crystal & symmetry & case & functional & result \\
\hline
Al$_5$P$_2$Sb$_3$ & R3m, No. 160 & in the Ga$_5$P$_2$Sb$_3$ lattice & DFT-PBEsol & computed smallest direct gap 0.349 eV \\
Sn$_2$Pb$_3$MgSe$_6$ & P3m1, No. 156 & - & HISS & computed smallest direct gap 0.484 eV; hole mass (harmonic mean over directions) 0.132 m_e \\
orthorhombic zirconium molybdate & - & +1.6% (001) biaxial strain, out-of-plane dimension fixed & B1WC & computed smallest direct gap 4.746 eV \\
Al$_2$InNAs$_2$ & P3m1, No. 156 & -1.5% (0001) biaxial strain & SCAN0 & computed smallest direct gap 0.904 eV; energy relative to the unstrained cell 6.496 meV/atom; mean in-plane stress, positive in tension -3.345 GPa \\